DFT results

r²SCAN+rVV10 gives H₂O on α-cristobalite SiO₂(101) with 4.9 OCH₃/nm² (adsorbed without dissociation, 0.61/nm²) (remark: at best metastable, as a reacted form is lower in r2SCAN+rVV10) a distortion energy of the surface on adsorption of 0.05 eV, a ΔE_def of the adsorbate of 0.01 eV, an E_int between the deformed adsorbate and surface of -0.54 eV, a change in nonlocal dispersion energy on adsorption of -0.11 eV, an adsorption-induced change in zero-point energy of 0.09 eV and a maximum adsorbate vibrational wavenumber (harmonic approximation) of 3785 cm^-1.